Computed values

## reaction cyclo[C(C(C)(CH2))CHCC(C)CHCH]* → CH2C(C)C(CHC)CHCHCC* on Ru(10-11)
harmonic transition-state theory on optB88-vdW//rev-vdW-DF2 results
remark: the same calculation in rev-vdW-DF2 missed its lab check on barriers
log10 of the forward rate coefficient in s⁻¹ at 200 °C: 8.1
log10 of the forward rate coefficient in s⁻¹ at 300 °C: 9.0
log10 of the forward rate coefficient in s⁻¹ at 400 °C: 9.7
log10 of the reverse rate constant in s⁻¹ at 300 °C: 5.6

## elementary step SiHF* + * → SiF* + H* on Mo(110)
harmonic transition-state theory on rev-vdW-DF2 results
remark: this method missed its lab check on barriers
log10 of the forward rate coefficient in s⁻¹ at 200 °C: 11.7
log10 of the forward rate coefficient in s⁻¹ at 300 °C: 11.9
log10 of the forward rate coefficient in s⁻¹ at 400 °C: 12.1
log10 kb (s⁻¹ per site, unit coverages) at 300 °C: 8.4